Simulation summary

clean Si(001)-(2×1) under +3.0% biaxial strain, neutral Ge atom on Si's site, surface cell area 2.51 nm²
functional: r²SCAN+rVV10
remark: this method missed its lab check
segregation energy from the ninth to the top atomic layer, negative if favourable: -0.29 eV
ΔE(9→2), negative when favorable: -0.01 eV
E_seg, 9th → 3rd layer, between dimer rows (negative if favorable): -0.05 eV
E_seg, 9th → 3rd layer, under a dimer row (negative if favorable): 0.05 eV
E_seg(9→4), inter-row site, negative = favourable: -0.04 eV
segregation energy to the 4th atomic layer from the 9th, under a dimer row (negative = energetically favored): 0.02 eV

adsorbate-free GaAs(001) with the c(4×4)α structure, neutral Zn atom on Ga's site, surface cell area 1.28 nm²
functional: rev-vdW-DF2//r²SCAN+rVV10
remark: r2SCAN+rVV10 missed its lab check; may include the trapping of the dopant's carrier
segregation energy from the ninth to the top atomic layer, negative if favourable: -0.42 eV
segregation energy from the ninth atomic layer to the third atomic layer (negative if favourable): 0.08 eV
segregation energy from the ninth atomic layer to the fifth atomic layer (negative if favourable): -0.02 eV
segregation energy from the ninth atomic layer to the seventh atomic layer (negative if favourable): -0.02 eV